Simulation summary

Compound; Space group; System; Theory; Remark; Substitution energy [eV]
Cr4GaW; F-43m; cadmium substituting for gallium, on 1 of 4 sublattice sites; WC; doubtful: it includes the strain energy of another functional's geometry; 0.94
Al4NP3; R3m; antimony substituting for phosphorus (site 3 of 3), on 1 of 12 sublattice sites; hybrid DFT (HSE06); doubtful: it includes the strain energy of another functional's geometry; 2.16
Ba3Pb5; Cmcm; silver substituting for lead (11-fold site), on 1 of 20 sublattice sites; hybrid DFT (HSE06); -; 0.91
BaN3W; P1; oxygen substituting for nitrogen (site 5 of 6), on 1 of 18 sublattice sites; hybrid DFT (HSE06); doubtful: it includes the strain energy of another functional's geometry; -3.12
orthorhombic lanthanum cuprate; -; indium substituting for copper, on 1 of 4 sublattice sites; DFT (r2SCAN); -; -0.72
HfN4Ti2Zr; R-3m; tantalum substituting for hafnium, on 1 of 4 sublattice sites; DFT (r2SCAN); -; 1.62
Ir2Si; Pnma; nickel substituting for silicon, on 1 of 8 sublattice sites; DFT-PBEsol; -; 2.12
AsHfP; P4/nmm; zirconium substituting for hafnium, on 1 of 8 sublattice sites; DFT-PBEsol; -; -0.26
CdHgTe4Zn2; R3m; magnesium substituting for zinc (site 2 of 2), on 1 of 8 sublattice sites; DFT (LDA); doubtful: it includes the strain energy of another functional's geometry; -0.80
Ba3FeN3; P63/m; phosphorus substituting for nitrogen, on 1 of 12 sublattice sites; BLYP; doubtful: it includes the strain energy of another functional's geometry; 0.40
fergusonite yttrium niobate; -; molybdenum substituting for yttrium, on 1 of 4 sublattice sites; DFT (r2SCAN); -; 7.32
MgBeSi2P4; I-4; Sb substituting for Si (site 2 of 2), 1 in 10; LAK; doubtful: it includes the strain energy of another functional's geometry; 2.09
AgAl2Cu2Pt3; Pmmm; palladium substituting for copper, on 1 of 8 sublattice sites; PET-OMAD-S (machine-learned potential); -; -0.31
IrPTe; Pbca; arsenic substituting for phosphorus, on 1 of 8 sublattice sites; DFT-PBEsol; -; 0.39
delafossite CuInO2; R-3m; Ca substituting for In, 1 in 7; hybrid DFT (HSE06); doubtful: it includes the strain energy of another functional's geometry; -1.94
IrNb; P4/mmm; lithium substituting for iridium, on 1 of 16 sublattice sites; r2SCAN+SOC; doubtful: it includes the strain energy of another functional's geometry; 1.61
GeIn4La3; I4/mcm; antimony substituting for germanium, on 1 of 4 sublattice sites; DFT-PBEsol; -; -0.88
Al2Np; Fd-3m; zirconium substituting for neptunium, on 1 of 8 sublattice sites; MACE-MPA-0 (machine-learned potential); -; -0.86
Ga4P3Sb; P1; Te substituting for Sb, 1 in 4; hybrid DFT (HSE06); -; 0.70
LiNbO3-type magnesium titanate; -; bromine substituting for oxygen, on 1 of 24 sublattice sites; SevenNet-0 (machine-learned potential); -; 5.07
Ti2Ir3Rh3; P-6m2; Ta substituting for Ti (site 2 of 2), 1 in 6; r2SCAN+rVV10; -; 0.10
CoCuNiTi; Pmmm; gold substituting for nickel, on 1 of 8 sublattice sites; MACE-MPA-0 (machine-learned potential); -; 0.76
Ge3Pt6Si; C2/m; gold substituting for platinum (next to 3 Ge, 5 Pt and 2 Si), on 1 of 18 sublattice sites; r2SCAN+SOC; doubtful: it includes the strain energy of another functional's geometry; 0.93
molybdenum trioxide-II; -; cobalt substituting for molybdenum, on 1 of 8 sublattice sites; r2SCAN+rVV10; -; 7.47
Co2Sc7Se2; Imm2; vanadium substituting for scandium (next to 3 Se), on 1 of 21 sublattice sites; DFT (r2SCAN); -; 1.35
C5Ti4W4; R3m; vanadium substituting for titanium (3-fold site), on 1 of 8 sublattice sites; DFT (r2SCAN); -; 0.82
InGa2AlSe4; P3m1; Pb substituting for Al (next to 1 In and 3 Se), 1 in 6; r2SCAN+rVV10; doubtful: it includes the strain energy of another functional's geometry; 1.73
Sn4Si4C3Ge5; P1; Sb substituting for Si (site 1 of 4), 1 in 8; optPBE-vdW; doubtful: it includes the strain energy of another functional's geometry; 0.17
Ba5Ge2Bi; Fmmm; As substituting for Ge, 1 in 8; DFT (LDA); doubtful: it includes the strain energy of another functional's geometry; -1.24
Al9Pd13; P-3m1; platinum substituting for palladium (site 1 of 4), on 1 of 26 sublattice sites; SCAN+rVV10; doubtful: it includes the strain energy of another functional's geometry; -0.15
AlGaP2; P3m1; lead substituting for aluminum (site 3 of 4), on 1 of 16 sublattice sites; DFT-PBEsol; -; 2.57
AlAs6B3Ga2; P1; tellurium substituting for arsenic (site 5 of 6), on 1 of 24 sublattice sites; PBEsol+D3; doubtful: it includes the strain energy of another functional's geometry; 1.19